BiCs2F6 (space group P-3m1) by hybrid DFT (HSE06) -> theoretical band-gap energy 0.00 eV
ZrHf2C3 (space group P-3m1), Nb incorporated on the Zr sublattice (Nb(Zr)), 25% Nb doping by DFT-PBEsol -> D(E) averaged from about 0.4 eV below to about 0.4 eV above E_F 0.188 states/eV per atom
Sc4CSe2S (space group I-4m2) by DFT-PBEsol -> formation energy -1.48 eV atom⁻¹
Cu2CrGaO4 (space group C2/m), Pb substituting for Cu, 1 in 8 by DFT (LDA) -> theoretical energy gap between occupied and unoccupied states 0.000 eV
GaAl2In2P3S3 (space group Pmm2) by TASK -> CBM effective mass 0.29 m_e
Ga2IrZr (space group Cmcm) by DFT-PBEsol -> theoretical band-gap energy 0.00 eV
Co6Mg3Al2Si (space group Immm) by WC (remark: doubtful: it includes the strain energy of another functional's geometry) -> excess enthalpy over a mechanical mixture of Fm-3m Co2MgSi and Fm-3m Co2MgAl -19.93 meV/atom
InCu5(10-10) surface (space group P-62m), film 11.9 angstroms in thickness by DFT-PBEsol -> surface energy γ 1.74 J m-2
Al2Sc2YN5 (space group C2/m) by DFT (r2SCAN) -> mean separation ⟨d⟩ between aluminum and its 6 closest neighbors 2.148 Å
Au3Mg2Ca3 (space group P63/mcm), neutral Au vacancy defect (Vac(Au)), 32 atoms/cell by AM05 -> D(E) averaged from about 0.4 eV below to about 0.4 eV above E_F 0.557 states/eV per atom
NbLaNaKO5 (space group P4/nmm), Mo incorporated on the Nb sublattice (Mo(Nb)), site fraction 1/4 by CAM-B3LYP (remark: doubtful) -> theoretical largest energy gap near the Fermi level 5.677 eV
Cu4InSn2Bi (space group Pmm2) by DFT (r2SCAN) -> bulk modulus B 85 GPa
Co6V2MnGe3 (space group Immm) by DFT (r2SCAN) -> D(E) averaged from about 0.4 eV below to about 0.4 eV above E_F 0.359 states/eV per atom, spin polarization near the Fermi level 95.25 %, shear modulus (VRH average) 100.2 GPa, Hill Young's modulus E_H 259.2 GPa, highest spin moment of any atom 3.605 μB, excess enthalpy over a mechanical mixture of Fm-3m MnCo2Ge and Fm-3m VCo2Ge -21.39 meV/atom
Au3TlO6 (space group C2/m) by r²SCAN+D3(BJ) -> average volume per atom 14.2 Å³ per atom
HgZrS2(11-20) surface (space group R-3m), film 7.2 angstroms in thickness by HSE12s -> theoretical lowest direct bandgap 1.098 eV
Ga3AlSeTe5 (space group Cm), (010) surface, 4.1 Å film by hybrid DFT (HSE06) -> theoretical lowest direct bandgap 2.343 eV
InTiHf2C (space group P2/m), Ga incorporated on the In sublattice (Ga(In)), site fraction 1/6 by hybrid DFT (HSE06) (remark: doubtful: it includes the strain energy of another functional's geometry) -> ΔE_sub -0.55 eV
AgNa4I5 (space group R-3m), neutral Na vacancy defect (Vac(Na)) (site 2 of 2), 30 atoms per supercell, pure elements as reference by DFT-PBEsol -> ΔE_f 3.05 eV
OsCdF6 (space group R-3) by r²SCAN+rVV10 (remark: doubtful: the run may have ended in a false, metastable or unconverged electronic or spin state) -> D(E) averaged from about 0.4 eV below to about 0.4 eV above E_F 0.371 states/eV per atom, spin polarization near the Fermi level -100 %
Mn8N (space group Fm-3m), P incorporated on the N sublattice (P(N)), site fraction 1/4 by PET-OMat-S (machine-learned potential) -> ΔE_sub 2.27 eV
orthorhombic AgCNS, vanadium incorporated on the Ag sublattice, site fraction 1/8 by optB86b-vdW (remark: doubtful: it includes the strain energy of another functional's geometry) -> ΔE_sub 0.34 eV
Al4La3Ge2(010) surface (space group C2/m), film 4.3 angstroms in thickness by DFT-PBEsol -> surface energy γ 1.23 J m-2
Sn3GeSe4 (space group Pm), Bi substituting for Se (site 1 of 4), 1 in 16 by r²SCAN+rVV10 -> ΔE_sub 1.74 eV
Hg7SeTe6 (space group Cm), neutral Hg vacancy (site 3 of 7), 42-atom cell by hybrid DFT (HSE06) (remark: doubtful: the run may have ended in a false, metastable or unconverged electronic or spin state) -> theoretical energy gap between occupied and unoccupied states 0.000 eV
CrPd14Te (space group P4/mmm), neutral Cr-on-Pd antisite (site 2 of 5), 32-atom cell, from the pure elements by DFT (r2SCAN) (remark: doubtful: it includes the strain energy of another functional's geometry) -> ΔE_f 2.20 eV
NiPtHf2Si2(11-20) surface (space group R3m), film 8.3 angstroms in thickness by DFT (r2SCAN) -> mean NN distance 2.436 Å, distance between the top and bottom atomic planes of the slab 6.462 Å, shortest nearest-neighbor distance 2.316 Å
BeHg3S4 (space group P-43m) by SCAN -> strong-absorption edge at α = 10 × 10⁴ cm⁻¹ 2.269 eV, power reflection coefficient at 589 nm 27.13 %, refractive index n (λ = 589 nm) 3.125, imaginary refractive index (589 nm) 0.373, refractive index n (λ = 193 nm) 2.256, imaginary refractive index (193 nm) 1.503
AuLiS2(100) surface (space group C2/m), film 6.7 angstroms in thickness by hybrid DFT (HSE06) -> mean NN distance 2.378 Å, distance between the top and bottom atomic planes of the slab 5.113 Å
Al2Ir3Mo(110) surface (space group P4/mmm), film 8.1 angstroms in thickness by DFT-PBEsol -> surface energy γ 2.78 J m-2
SnAu2Mg(110) surface (space group Fm-3m), film 9.5 angstroms in thickness by MACE-MPA-0 (machine-learned potential) -> surface energy γ 0.43 J m-2
PdIrLa2(110) surface (space group P4/mmm), film 7.6 angstroms in thickness by HSEsol -> theoretical band-gap energy 0.00 eV
NiPd2Te4 (space group C2/m) by DFT-PBEsol -> lowest zone-centre optic mode frequency (negative when imaginary) 50.89 1/cm